First-principles data

We ran r2SCAN+rVV10 on NF$_3$ on Si$_{0.5}$Ge$_{0.5}$(100) with Si–OH and Ge–H on every dimer, arranged on alternate sides of the row (coverage 0.82 per nm², intact) (remark: one random arrangement of the alloy; at best metastable, as a reacted form is lower in r2SCAN+rVV10) and found that its O-H(surf)···F hydrogen bond length (shortest, H···F) is 2.16 Å and its largest adsorption-induced change in F-N bond length is 0.029 Å.